{"formula": "Ti2CN", "sg": "R-3m", "case": "(11-20) surface, 4.5 Å film", "xc": "vdW-DF2", "WF [eV]": 3.83}
{"formula": "Mg-Pb compound MgPb", "sg": "R-3m, #166", "case": "(11-20) face, 7.1 Å thick film", "xc": "DFT-PBE", "WF [eV]": 3.52}